Formula  Space group  Case  Method  Result
SiC  P3m1  +1.5% biaxial strain in the (0001) plane, other dimensions held  PBE+D3(BJ)  strain energy 8.250 meV atom⁻¹; mean biaxial stress (tension positive) 8.001 GPa
zinc-blende Si0.5Ge0.5  -  -1.5% isotropic strain within the (001) plane  CHGNet 0.3.0 (machine-learned potential)  strain energy 1.037 meV atom⁻¹; mean biaxial stress (tension positive) -0.518 GPa
rutile SnO2  -  -1.5% biaxial strain in (001), no Poisson relaxation  rigid-ion Morse (force field)  strain energy 8.543 meV atom⁻¹; mean biaxial stress (tension positive) -7.940 GPa
cubic AlSb  F-43m, no. 216  +1.5% [110] uniaxial strain  PBE+D3  strain energy 1.574 meV atom⁻¹; uniaxial stress (+ tensile, − compressive) 1.142 GPa